1. Al diffusion along the coincidence interface between Cu (111) and W (110), domain matching at 10:8 surface unit cells, 5.3° twist, W carrying strains of -0.3% and -2.3%: r²SCAN (remark: this method missed its lab check; an idealized interface) energy of substitutional Al relative to the lowest-energy Al configuration there 0.00 eV, energy of substitutional Al paired with an Cu-site vacancy, relative to the lowest-energy Al state there 0.86 eV
2. Al diffusion along the Rh Σ5(001) twist GB (fcc): r²SCAN (remark: this method missed its lab check) energy of substitutional Al relative to the lowest-energy Al configuration there 0.00 eV, energy of substitutional Al paired with an Rh-site vacancy, relative to the lowest-energy Al state there 1.11 eV, relative energy of the Al interstitial or interstitialcy, referenced to the most stable Al state there 1.24 eV